DFT results

Ge3P4 [P63/m, no. 176]
functional: PBEsol
D_calc: 3.519 g/cm³
mean nearest-neighbor separation: 2.340 Å
unit-cell parameter a: 9.871 Å
length of lattice vector c: 3.823 Å
mean distance between the phosphorus site and the 3 closest atoms: 2.356 Å

antiperovskite La3InN [Pm-3m]
functional: MACE-MPA-0 (machine-learned potential)
remark: without LO-TO splitting
highest phonon wavenumber at q = 0 (without LO–TO splitting): 170 cm-1

HfZr3Ti2N6 [P-3m1, no. 164]
functional: LAK
remark: doubtful: it includes the strain energy of another functional's geometry
formation energy per atom: -1.77 eV per atom

La3Pt3Bi4 [I-43d, no. 220]
functional: PBEsol
formation energy per atom: -0.92 eV per atom

Li5BiO [F-43m, no. 216], under 8 GPa
functional: PBEsol
me*: 0.11 m_e

K5Cl4I [R-3m, no. 166]
functional: HSE06
calculated minimum direct energy gap: 4.718 eV

OsSeTe [Pmn21, no. 31]
functional: PBE
me*: 0.43 m_e

Au3Cu3Sn5Sb [P3m1, no. 156]
functional: r2SCAN
D_calc: 9.904 g/cm³
mean nearest-neighbor separation: 2.681 Å
unit-cell parameter a: 4.265 Å
length of lattice vector c: 15.93 Å
mean distance between the antimony site and the 6 closest atoms: 2.754 Å

Hf2GeSiO8 [I-4, no. 82], +3% biaxial strain parallel to (110)
functional: PBE
length of lattice vector c: 10.88 Å
D_calc: 7.638 g/cm³
mean nearest-neighbor separation: 1.801 Å
shortest bond length from Ge to its first coordination sphere: 1.795 Å
distance from germanium to the furthest atom in its first coordination sphere: 1.810 Å
out-of-plane strain normal to (110): -2.109 %

Co [Fd-3m, no. 227]
functional: LDA
remark: doubtful
near-Fermi-level density of states (DOS, window half-width ≈ 0.2 eV): 1.565 states/eV per atom
spin polarization near the Fermi level: -58.90 %

Cu2InScO4 [P-3m1, no. 164]
functional: WC
formation energy per atom: -1.85 eV per atom

Nd2Mo2Fe15 [R-3m]
functional: PBE
mean atomic volume: 14.0 Å³ per atom